Relaxed structures from a DFT study of these cases:
- C on O's site with added H near the interface of amorphous Al2O3 on amorphous InGaZn4O7
- C on O's site near the interface of amorphous Al2O3 on amorphous InGaZn4O7

They can include metastable forms and reference structures, such as a clean host or a free molecule. Learned potentials proposed many of the starting structures, and made any amorphous part.

A periodic cell (Al52CGa11In11O154Zn44, charge -1, net moment 1 μB), relaxed in HSE06:
273
Lattice="11 0 0 0 11 0 0 0 25.5228" pbc="T T T"
Al 3.614 1.34 0.001
Zn 3.55 4.4 0.051
O 8.555 7.741 0.14
Zn 0.555 1.335 0.184
O 5.511 3.902 0.153
Al 10.671 4.584 0.329
Zn 5.061 8.615 0.334
Zn 2.188 6.991 0.391
Ga 6.629 0.466 0.485
Zn 10.494 7.921 0.502
O 6.986 9.701 0.533
In 7.533 5.796 0.652
O 3.178 8.84 0.753
Zn 8.625 2.226 1.408
O 2.949 5.611 1.422
O 5.948 7.192 1.37
O 3.963 1.825 1.663
O 10.441 1.523 1.811
O 7.783 3.895 2.03
O 6.854 1.319 2.087
O 10.851 4.451 2.114
O 0.836 7.601 2.141
In 7.725 8.415 2.076
In 5.728 3.165 2.24
Zn 4.427 6.512 2.367
O 8.491 6.507 2.489
Zn 1.323 5.705 2.608
Zn 2.368 8.894 2.615
O 9.533 9.362 2.82
Zn 10.772 10.854 2.791
O 1.704 10.681 2.911
Ga 3.061 0.937 3.033
Zn 0.345 2.741 3.149
O 4.852 4.838 3.25
In 8.979 4.763 3.562
O 3.773 7.9 3.624
O 6.927 9.594 3.556
Zn 10.474 7.763 3.671
Zn 6.285 0.629 3.847
O 2.193 2.427 3.774
O 4.389 10.993 3.856
O 5.536 2.532 4.34
O 2.005 5.427 4.439
Zn 5.303 8.912 4.418
Ga 8.611 9.999 4.494
In 3.464 3.818 4.63
O 10.222 3.272 4.697
O 10.265 0.106 4.762
Zn 5.755 5.666 4.752
O 10.057 6.125 4.837
O 0.895 8.332 4.989
Zn 2.581 7.294 5.089
O 7.575 4.952 5.177
O 7.681 0.404 5.316
O 8.992 8.444 5.377
Zn 0.882 10.251 5.441
O 6.313 7.321 5.47
Zn 4.256 0.406 5.748
In 0.419 4.773 5.708
Ga 8.107 6.764 5.808
Zn 9.443 1.575 5.867
O 4.662 4.628 6.074
O 2.405 0.194 6.23
In 6.459 3.213 6.16
O 5.185 9.722 6.194
O 1.849 3.548 6.665
In 10.661 7.866 6.728
O 3.245 7.754 6.851
Zn 6.67 10.851 6.925
O 5.357 1.472 7
Zn 1.548 1.648 7.066
O 8.184 2.417 7.132
Zn 5.285 8.059 7.139
O 0.677 6.052 7.431
O 0.687 9.512 7.468
Zn 2.737 9.581 7.501
O 10.712 1.482 7.592
C 8.816 7.032 7.658
Zn 4.735 5.115 7.972
O 6.332 4.094 8.157
Zn 2.381 6.774 8.253
Zn 9.696 2.869 8.522
Ga 1.986 3.861 8.513
O 5.593 6.798 8.535
Zn 4.251 1.193 8.573
O 6.867 9.891 8.56
Zn 7.402 5.747 8.681
Zn 0.017 10.86 8.685
Zn 7.001 2.396 8.799
O 2.585 2.15 8.916
O 3.835 10.323 8.923
Zn 10.341 5.721 8.976
O 3.168 5.112 9.128
In 8.335 8.571 9.127
O 8.826 4.515 9.313
O 0.44 4.001 9.464
O 9.531 10.16 9.793
O 5.682 1.464 9.936
O 2.397 7.765 9.859
O 8.577 2.088 10.084
Zn 5.748 10.306 10.149
O 10.542 7.065 10.349
O 1.197 10.994 10.266
Zn 5.565 7.313 10.403
O 7.537 7.187 10.493
In 2.879 9.65 10.697
Ga 8.587 0.424 10.866
In 2.158 1.728 10.985
Ga 8.437 3.725 11.087
Ga 1.169 7.281 11.107
Zn 3.513 5.118 11.23
O 4.789 8.887 11.253
Ga 5.427 2.498 11.414
O 6.625 3.92 11.371
Zn 0.434 4.434 11.414
Zn 10.814 10.002 11.43
O 7.165 10.532 11.485
O 3.728 3.206 11.559
Zn 9.021 6.998 11.719
O 3.496 0.353 11.836
O 9.613 4.939 11.857
O 4.962 6.175 11.955
O 1.765 5.783 12.091
O 1.244 8.845 12.065
O 9.838 0.477 12.197
O 0.765 2.69 12.195
O 9.44 8.681 12.685
Zn 6.496 5.336 12.776
O 8.472 2.663 12.908
Zn 4.751 7.882 12.979
Zn 7.777 9.607 13.047
O 5.636 1.666 13.16
Ga 10.205 2.023 13.151
Al 4.131 0.56 13.435
O 8.015 6.26 13.636
Zn 0.058 8.599 13.709
Zn 9.675 5.313 13.802
O 3.034 7.558 13.908
Al 2.043 6.089 14.049
Ga 7.13 2.451 14.127
Zn 4.32 3.274 14.065
O 6.351 8.347 14.119
Zn 1.59 2.705 14.163
O 3.203 1.673 14.325
O 6.195 4.095 14.346
O 2.743 4.445 14.265
O 0.259 6.69 14.259
O 10.549 3.773 14.41
O 4.241 10.01 14.35
O 0.194 1.294 14.468
O 7.227 10.649 14.64
O 1.259 9.663 14.858
Al 7.571 7.335 14.987
Al 2.874 8.949 14.962
Al 5.802 9.778 15.264
Al 0.379 0.029 15.58
O 7.803 1.904 15.785
O 9.028 7.849 15.868
Al 8.138 0.199 16.001
O 4.356 5.7 16.028
O 1.856 6.03 16.024
O 9.727 10.444 15.978
Al 10.773 3.796 16.123
Al 5.902 4.79 16.059
Al 0.221 6.72 16.078
O 4.6 3.256 16.17
Al 2.986 4.434 16.164
O 6.819 6.388 16.244
O 1.502 3.275 16.28
O 5.332 0.176 16.569
O 10.119 5.444 16.607
O 3.185 8.437 16.607
O 6.344 8.907 16.712
O 7.402 4.174 16.978
Al 9.737 8.981 16.975
O 0.913 0.553 17.088
Al 4.843 1.793 17.118
O 0.338 8.209 17.074
O 9.856 2.896 17.252
Al 3.49 6.499 17.405
Al 1.623 2.016 17.547
Al 7.966 2.56 17.531
Al 8.545 5.392 17.538
O 7.737 0.007 17.737
Al 6.407 7.467 17.8
Al 1.925 8.668 17.843
O 3.076 4.729 17.949
O 3.29 1.543 17.952
Al 6.077 10.254 17.985
O 6.172 2.351 18.211
O 5.003 6.58 18.443
O 7.765 6.605 18.576
O 2.403 7.201 18.628
O 9.489 9.439 18.673
O 1.092 2.95 18.94
O 2.22 10.045 18.856
O 8.792 1.905 19.083
Al 10.195 3.086 19.103
O 9.156 4.583 19.092
O 5.982 8.831 19.085
Al 8.939 0.144 19.238
O 5.088 0.145 19.331
Al 3.328 0.353 19.266
Al 2.507 4.193 19.502
Al 5.73 3.098 19.725
O 3.935 3.099 20.11
O 6.437 4.693 20.05
O 1.124 5.3 20.071
Al 8.171 5.63 20.147
Al 5.176 5.931 20.073
Al 10.003 8.508 20.064
O 0.728 8.421 20.154
O 10.67 0.261 20.265
Al 2.018 6.961 20.335
Al 1.174 10.154 20.434
O 9.334 6.997 20.456
O 3.559 5.569 20.632
Al 5.034 8.637 20.563
O 7.755 10.812 20.551
O 2.44 0.423 20.803
Al 6.107 0.344 20.873
O 10.517 3.038 20.94
O 3.31 8.319 20.972
O 5.897 2.069 21.15
O 5.846 7.152 21.18
Al 0.557 4.369 21.424
O 9.513 9.187 21.636
O 5.284 9.983 21.645
Al 10.736 1.437 21.667
Al 4.249 2.623 21.848
O 2.174 3.765 22.034
O 8.367 5.546 22.009
O 1.827 6.633 22.134
Al 9.025 7.295 22.179
Al 8.408 10.486 22.218
O 0.93 10.085 22.371
O 9.226 1.131 22.517
Al 3.268 5.327 22.505
Al 2.332 0.324 22.6
Al 2.976 8.052 22.743
O 3.947 1.145 22.775
O 4.7 4.074 22.809
O 1.055 1.633 22.922
O 6.829 0.318 22.961
O 10.771 4.816 22.959
O 7.626 7.931 22.986
O 4.207 6.808 23.15
Al 5.969 7.209 23.067
Al 8.938 4.589 23.337
O 10.433 7.489 23.251
O 7.543 3.375 23.387
Al 10.608 9.297 23.38
Al 5.055 10.543 23.37
Al 7.883 1.655 23.533
O 3.252 9.825 23.459
Al 0.81 6.359 23.659
Al 1.636 3.275 23.769
O 8.956 9.942 23.88
Al 6.029 4.213 23.988
O 2.259 5.089 24.079
O 5.738 8.853 24.054
O 6.539 5.869 24.182
O 1.931 7.856 24.208
Al 7.698 8.872 24.536
O 3.013 2.749 24.755
Al 2.105 9.56 24.98
O 5.039 0.394 25.053
O 0.387 3.167 25.093
O 9.063 4.737 25.11
O 0.288 9.516 25.085
O 7.993 1.448 25.249
O 2.164 0.327 25.392
O 0.322 6.161 25.426

A periodic cell (Al52CGa11In11O154Zn44, charge -2), relaxed in HSE06:
273
Lattice="11 0 0 0 11 0 0 0 25.5228" pbc="T T T"
Zn 3.547 4.418 0.066
O 8.552 7.742 0.124
Zn 0.563 1.339 0.19
O 5.523 3.918 0.152
Al 10.677 4.585 0.33
Zn 5.06 8.616 0.334
Zn 2.15 7.019 0.435
Ga 6.634 0.472 0.495
Zn 10.482 7.936 0.514
O 6.987 9.707 0.524
In 7.536 5.794 0.657
O 3.186 8.867 0.75
Zn 8.635 2.239 1.421
O 2.941 5.623 1.425
O 5.943 7.194 1.362
O 3.978 1.833 1.646
O 10.447 1.532 1.802
O 6.859 1.326 2.093
O 7.806 3.903 2.056
O 10.873 4.441 2.101
O 0.859 7.616 2.108
In 7.718 8.417 2.071
In 5.751 3.179 2.237
Zn 4.414 6.525 2.372
O 8.488 6.515 2.462
Zn 2.368 8.918 2.624
Zn 1.303 5.713 2.655
O 9.533 9.389 2.753
O 1.714 10.716 2.821
Zn 10.783 10.863 2.786
Ga 3.064 0.957 3.016
Zn 0.345 2.749 3.149
O 4.883 4.851 3.229
O 6.915 9.61 3.536
In 8.994 4.81 3.599
Zn 10.471 7.791 3.643
O 3.771 7.927 3.614
O 2.206 2.442 3.762
O 4.38 0.024 3.87
Zn 6.281 0.649 3.865
O 5.559 2.561 4.341
O 2.108 5.42 4.428
Zn 5.288 8.947 4.419
Ga 8.609 9.993 4.464
In 3.516 3.801 4.631
O 10.255 0.091 4.749
O 10.225 3.24 4.71
Zn 5.774 5.677 4.732
O 10.297 6.073 4.662
O 0.911 8.357 4.953
Zn 2.579 7.296 5.088
O 7.6 5.043 5.203
O 8.996 8.367 5.221
O 7.691 0.398 5.307
O 6.217 7.36 5.473
Zn 0.831 10.236 5.496
In 0.499 4.733 5.676
Zn 4.218 0.401 5.769
Zn 9.439 1.587 5.861
Ga 7.971 6.883 5.938
O 4.7 4.642 6.077
In 6.464 3.241 6.189
O 5.209 9.762 6.199
O 2.371 0.176 6.251
O 1.906 3.502 6.647
In 10.641 7.773 6.66
O 3.231 7.791 6.846
Zn 6.666 10.919 6.934
O 5.318 1.505 6.986
Zn 1.537 1.633 7.111
O 8.165 2.405 7.139
Zn 5.218 8.099 7.15
O 0.779 6.03 7.347
O 0.631 9.458 7.457
Zn 2.673 9.58 7.531
O 10.691 1.45 7.598
C 8.867 6.918 7.667
Zn 4.752 5.149 7.978
O 6.327 4.099 8.191
Zn 2.38 6.771 8.239
Ga 1.98 3.884 8.491
O 5.599 6.833 8.52
Zn 4.245 1.205 8.577
Zn 9.714 2.843 8.572
O 6.895 10.004 8.591
Zn 7.467 5.7 8.691
Zn 10.972 10.813 8.673
Zn 7.029 2.419 8.847
Zn 10.187 5.763 8.836
O 2.571 2.162 8.928
O 3.816 10.33 8.917
In 8.295 8.543 8.96
O 3.179 5.106 9.134
O 0.404 4.013 9.386
O 8.784 4.387 9.421
O 2.416 7.765 9.845
O 9.518 10.068 9.788
O 5.663 1.464 9.944
O 8.568 1.994 10.117
Zn 5.742 10.307 10.165
O 1.177 10.975 10.249
O 10.608 6.901 10.377
Zn 5.59 7.311 10.397
O 7.551 7.211 10.452
In 2.873 9.648 10.692
Ga 8.558 0.32 10.841
In 2.125 1.722 10.976
Ga 8.421 3.652 11.139
Ga 1.212 7.24 11.097
Zn 3.522 5.097 11.228
O 4.778 8.878 11.249
Zn 0.353 4.481 11.32
Ga 5.397 2.466 11.436
O 6.61 3.862 11.442
Zn 10.802 9.924 11.384
O 7.12 10.523 11.538
O 3.705 3.188 11.582
Zn 9.043 6.967 11.646
O 3.466 0.351 11.841
O 9.561 4.918 11.908
O 4.976 6.162 11.948
O 0.699 2.702 12.133
O 1.781 5.75 12.104
O 1.248 8.812 12.052
O 9.816 0.375 12.188
O 9.432 8.621 12.682
Zn 6.505 5.326 12.789
O 8.493 2.62 12.946
Zn 4.751 7.868 12.967
Ga 10.206 1.929 13.076
Zn 7.785 9.568 13.053
O 5.604 1.65 13.197
Al 4.082 0.567 13.448
O 7.995 6.239 13.685
Zn 0.057 8.59 13.693
Zn 9.671 5.318 13.818
O 3.041 7.554 13.912
Al 2.045 6.084 14.036
Ga 7.121 2.43 14.137
Zn 1.533 2.778 14.135
Zn 4.306 3.26 14.068
O 6.33 8.339 14.13
O 3.134 1.691 14.305
O 2.756 4.455 14.285
O 0.282 6.707 14.287
O 10.638 3.844 14.439
O 6.194 4.076 14.363
O 4.225 10.023 14.362
O 0.174 1.313 14.453
O 7.235 10.63 14.652
O 1.256 9.674 14.837
Al 7.555 7.335 15.002
Al 2.866 8.951 14.957
Al 5.792 9.779 15.261
Al 0.386 0.045 15.559
O 7.797 1.896 15.802
O 8.99 7.883 15.89
Al 8.14 0.193 16.007
O 4.369 5.695 16.046
O 9.74 10.462 15.986
Al 10.798 3.833 16.149
Al 5.91 4.785 16.062
O 1.881 6.033 16.058
Al 0.254 6.723 16.097
O 4.595 3.247 16.177
Al 3 4.427 16.178
O 1.517 3.286 16.308
O 6.824 6.387 16.273
O 5.334 0.185 16.573
O 10.129 5.477 16.645
O 3.176 8.451 16.606
O 6.297 8.902 16.718
O 7.409 4.178 16.982
Al 9.743 8.995 16.975
O 0.936 0.556 17.068
Al 4.848 1.794 17.133
O 0.342 8.223 17.073
O 9.866 2.917 17.254
Al 3.479 6.497 17.406
Al 7.979 2.571 17.528
Al 8.537 5.412 17.544
Al 1.632 2.018 17.552
O 7.739 10.981 17.741
Al 6.399 7.471 17.811
Al 1.928 8.682 17.845
O 3.296 1.547 17.969
O 3.091 4.726 17.968
Al 6.072 10.251 17.985
O 6.181 2.354 18.22
O 4.99 6.598 18.456
O 7.754 6.611 18.598
O 2.397 7.21 18.629
O 9.506 9.443 18.679
O 2.219 10.055 18.865
O 1.095 2.944 18.953
O 8.803 1.898 19.07
Al 10.197 3.093 19.105
O 9.145 4.582 19.099
O 5.996 8.837 19.098
Al 8.942 0.14 19.237
O 5.091 0.147 19.334
Al 3.332 0.357 19.28
Al 2.51 4.193 19.517
Al 5.731 3.099 19.73
O 3.939 3.096 20.121
O 6.431 4.695 20.056
O 1.122 5.306 20.07
Al 5.172 5.934 20.076
Al 10.012 8.508 20.068
Al 8.169 5.635 20.155
O 0.736 8.427 20.166
O 10.678 0.269 20.271
Al 2.021 6.967 20.338
Al 1.178 10.161 20.448
O 9.347 6.995 20.46
O 3.557 5.569 20.636
Al 5.04 8.637 20.568
O 7.763 10.819 20.553
O 2.45 0.421 20.819
Al 6.114 0.344 20.875
O 10.51 3.048 20.942
O 3.317 8.319 20.975
O 5.905 2.069 21.153
O 5.849 7.151 21.183
Al 0.551 4.38 21.426
O 9.517 9.193 21.633
O 5.29 9.986 21.646
Al 10.74 1.448 21.668
Al 4.26 2.622 21.855
O 2.17 3.776 22.028
O 8.363 5.555 22.012
O 1.829 6.641 22.136
Al 9.031 7.302 22.18
Al 8.416 10.491 22.22
O 0.932 10.092 22.381
O 9.231 1.137 22.521
Al 3.266 5.33 22.508
Al 2.334 0.329 22.619
Al 2.981 8.051 22.75
O 3.954 1.149 22.785
O 4.704 4.077 22.808
O 1.06 1.645 22.913
O 6.836 0.319 22.961
O 10.764 4.829 22.956
O 7.627 7.945 22.975
O 4.212 6.806 23.149
Al 5.975 7.211 23.067
O 10.44 7.498 23.248
Al 8.936 4.596 23.341
O 7.542 3.378 23.381
Al 10.614 9.303 23.389
Al 5.062 10.54 23.373
Al 7.887 1.659 23.54
O 3.262 9.82 23.453
Al 0.815 6.366 23.667
Al 1.642 3.283 23.768
O 8.962 9.947 23.88
Al 6.032 4.22 23.987
O 2.255 5.093 24.075
O 5.74 8.852 24.052
O 6.551 5.873 24.172
O 1.939 7.856 24.217
Al 7.699 8.878 24.533
O 3.029 2.769 24.748
O 5.05 0.4 25.048
Al 2.112 9.565 24.979
O 0.391 3.169 25.081
O 9.062 4.728 25.112
O 0.295 9.524 25.086
O 2.171 0.347 25.329
O 7.994 1.46 25.255
O 0.308 6.167 25.42
Al 3.625 1.352 25.507

A periodic cell (Al52CGa11In11O154Zn44, charge -2), relaxed in HSE06:
273
Lattice="11 0 0 0 11 0 0 0 25.5228" pbc="T T T"
Zn 0.543 1.381 0.079
O 5.513 3.94 0.146
Zn 3.543 4.422 0.061
O 8.541 7.725 0.125
Al 10.666 4.605 0.343
Zn 5.076 8.605 0.348
Ga 6.617 0.453 0.471
Zn 2.151 7.028 0.475
O 6.98 9.689 0.537
Zn 10.463 7.921 0.559
In 7.498 5.739 0.652
O 3.2 8.885 0.761
Zn 8.578 2.26 1.395
O 2.968 5.619 1.44
O 5.941 7.165 1.364
O 3.925 1.838 1.623
O 10.421 1.545 1.683
O 6.79 1.342 2.047
O 7.723 3.887 2.061
O 10.872 4.452 2.104
In 7.716 8.339 2.096
O 0.933 7.598 2.155
In 5.655 3.165 2.277
O 8.521 6.436 2.403
Zn 4.461 6.476 2.439
Zn 10.764 10.822 2.503
Zn 1.35 5.657 2.663
Zn 2.522 8.918 2.662
O 9.602 9.281 2.711
O 1.701 10.679 2.912
Ga 3.071 0.995 3.04
Zn 0.323 2.732 3.115
O 4.851 4.821 3.33
O 7.006 9.651 3.495
In 8.906 4.786 3.636
Zn 6.195 0.555 3.75
Zn 10.604 7.802 3.673
O 3.846 7.877 3.681
O 2.164 2.445 3.766
O 4.319 10.89 3.778
O 5.271 2.428 4.317
Ga 8.689 10.192 4.328
O 10.336 0.266 4.459
O 1.92 5.441 4.518
Zn 5.473 8.76 4.498
O 10.202 3.302 4.627
In 3.392 3.851 4.775
Zn 5.933 5.535 4.822
O 9.922 6.29 4.836
O 6.707 7.235 4.909
Zn 1.023 10.411 4.942
O 7.744 0.659 5.039
O 0.969 8.446 5
Zn 2.607 7.27 5.155
O 7.574 4.502 5.293
O 9.138 8.909 5.523
Zn 4.274 0.276 5.695
Zn 9.455 1.659 5.651
Ga 8.289 7.289 5.796
In 0.271 4.769 5.88
O 2.369 0.161 6.135
In 6.34 2.988 6.106
O 4.75 4.644 6.146
O 5.531 9.816 6.109
O 1.941 3.538 6.629
O 3.382 7.912 6.807
In 10.798 7.944 6.768
Zn 6.9 0.095 6.915
O 5.192 1.455 6.981
Zn 1.571 1.661 7.015
O 7.939 1.86 7.287
O 1.006 6.206 7.328
O 10.727 1.272 7.376
O 9.893 4.24 7.427
Zn 8.155 5.159 7.404
Zn 2.559 9.599 7.39
C 8.968 7.004 7.645
Zn 5.16 8.766 7.691
O 0.762 9.308 7.873
Zn 5.13 5.359 7.976
O 6.653 4.144 8.067
Zn 2.672 6.829 8.238
Zn 9.636 2.575 8.272
Ga 2.161 3.926 8.472
Zn 4.198 1.092 8.577
O 5.582 7.12 8.56
O 6.767 9.964 8.577
Zn 10.505 5.783 8.717
Zn 10.983 10.824 8.657
O 3.855 10.182 8.775
O 2.579 2.137 8.894
Zn 6.907 2.424 8.882
In 8.182 8.478 8.959
O 3.453 5.089 9.063
O 0.684 4.194 9.507
O 9.455 10.165 9.729
O 5.608 1.476 9.951
O 8.648 2.256 10.049
O 2.585 7.652 9.957
O 1.226 0 10.226
Zn 5.889 10.336 10.31
O 10.618 6.86 10.415
Zn 5.66 7.34 10.438
In 2.9 9.652 10.625
Ga 8.663 0.479 10.78
O 7.521 7.786 10.799
In 2.093 1.772 10.953
Zn 3.551 5.163 11.132
Ga 1.243 7.243 11.093
O 4.815 8.989 11.29
Zn 10.806 9.966 11.342
Ga 8.35 3.48 11.433
O 6.575 3.84 11.434
Zn 0.417 4.508 11.368
Ga 5.318 2.451 11.459
O 3.676 3.242 11.595
Zn 9.077 7.114 11.63
O 7.204 10.863 11.613
O 9.498 4.837 11.733
O 3.472 0.401 11.811
O 5.005 6.2 11.949
O 9.985 0.588 12.028
O 1.262 8.845 12.004
O 1.815 5.779 12.142
O 0.769 2.76 12.223
O 9.509 8.776 12.689
Zn 6.491 5.345 12.805
O 8.452 2.519 13.043
Zn 4.76 7.916 12.956
Zn 7.768 9.599 12.954
O 5.557 1.662 13.221
Ga 10.259 2.006 13.157
Al 4.054 0.549 13.441
O 8.043 6.273 13.61
Zn 9.714 5.356 13.708
Zn 0.134 8.629 13.672
O 3.06 7.568 13.918
Al 2.067 6.093 14.022
Zn 1.59 2.745 14.148
Zn 4.294 3.259 14.076
O 6.389 8.38 14.094
Ga 7.048 2.368 14.211
O 0.269 6.704 14.24
O 2.751 4.449 14.295
O 3.15 1.653 14.364
O 10.519 3.8 14.386
O 6.206 4.079 14.36
O 4.247 10.013 14.357
O 0.19 1.307 14.507
O 7.248 10.686 14.632
O 1.293 9.682 14.867
Al 7.593 7.345 14.963
Al 2.898 8.947 14.982
Al 5.828 9.801 15.242
Al 0.394 0.03 15.6
O 7.781 1.897 15.847
O 9.036 7.852 15.873
Al 8.144 0.192 16.023
O 4.355 5.702 16.035
O 1.86 6.051 16.023
O 9.738 10.449 15.995
Al 10.754 3.811 16.104
Al 5.903 4.8 16.056
Al 0.223 6.734 16.06
O 4.6 3.256 16.174
Al 2.976 4.447 16.171
O 6.813 6.406 16.213
O 1.482 3.294 16.282
O 5.335 0.192 16.57
O 10.123 5.46 16.602
O 3.195 8.439 16.628
O 6.337 8.921 16.697
O 7.395 4.196 16.989
Al 9.744 8.982 16.98
O 0.911 0.565 17.11
Al 4.84 1.801 17.132
O 0.347 8.219 17.068
O 9.846 2.922 17.251
Al 3.484 6.51 17.403
Al 1.62 2.035 17.548
Al 8.556 5.404 17.537
Al 7.96 2.585 17.552
Al 6.402 7.474 17.779
O 7.736 10.984 17.754
Al 1.926 8.674 17.856
O 3.284 1.554 17.961
O 3.067 4.735 17.954
Al 6.068 10.259 17.983
O 6.17 2.363 18.225
O 5.005 6.581 18.432
O 7.763 6.619 18.562
O 2.402 7.206 18.635
O 9.502 9.443 18.677
O 1.088 2.964 18.945
O 2.221 10.053 18.865
O 8.797 1.907 19.08
Al 10.196 3.098 19.103
O 9.15 4.592 19.094
O 5.965 8.833 19.071
Al 8.937 0.145 19.242
O 5.085 0.155 19.335
Al 3.324 0.365 19.278
Al 2.501 4.209 19.514
Al 5.723 3.108 19.735
O 6.433 4.704 20.048
O 3.929 3.105 20.113
O 1.114 5.319 20.071
Al 8.164 5.645 20.146
Al 5.172 5.941 20.065
Al 10.006 8.516 20.07
O 0.731 8.432 20.159
O 10.67 0.271 20.27
Al 2.017 6.975 20.343
Al 1.17 10.165 20.448
O 9.331 7.007 20.452
O 3.554 5.578 20.624
Al 5.028 8.643 20.557
O 7.755 10.814 20.552
O 2.434 0.43 20.817
Al 6.11 0.349 20.886
O 10.509 3.051 20.939
O 3.308 8.324 20.974
O 5.894 2.076 21.153
O 5.849 7.16 21.167
Al 0.54 4.392 21.424
O 9.514 9.196 21.634
O 5.279 9.984 21.64
Al 10.729 1.451 21.669
Al 4.243 2.626 21.85
O 2.162 3.785 22.017
O 8.364 5.559 22.004
O 1.827 6.652 22.139
Al 9.03 7.306 22.18
Al 8.407 10.483 22.224
O 0.92 10.098 22.39
O 9.22 1.136 22.515
Al 3.266 5.34 22.501
Al 2.322 0.331 22.623
O 3.94 1.15 22.774
O 4.693 4.083 22.794
Al 2.98 8.055 22.754
O 6.823 0.319 22.943
O 1.046 1.652 22.923
O 10.758 4.846 22.95
O 7.626 7.955 22.97
O 4.215 6.811 23.134
Al 5.975 7.217 23.058
O 10.44 7.503 23.247
Al 8.928 4.601 23.34
O 7.531 3.382 23.37
Al 10.607 9.302 23.408
O 3.253 9.82 23.45
Al 5.05 10.528 23.37
Al 7.869 1.663 23.523
Al 0.817 6.377 23.679
Al 1.644 3.312 23.757
O 8.956 9.948 23.887
Al 6.018 4.224 23.977
O 2.258 5.105 24.068
O 6.552 5.872 24.149
O 5.733 8.849 24.05
O 1.95 7.854 24.235
Al 7.7 8.867 24.547
O 3.026 2.774 24.727
O 5.029 0.393 25.032
Al 2.11 9.559 24.988
O 0.395 3.219 25.057
O 9.055 4.715 25.111
O 0.289 9.509 25.113
O 7.973 1.447 25.233
O 2.149 0.346 25.314
O 0.307 6.183 25.431
Al 3.606 1.35 25.488
